At the PET-MAD-S 1.6 (machine-learned potential) level, SnZnCuAgTe4 (space group I-4) shows a bulk elastic modulus of 45 GPa.

At the PBEsol level, GaNiTa (space group I4mm) shows a bulk elastic modulus of 196 GPa.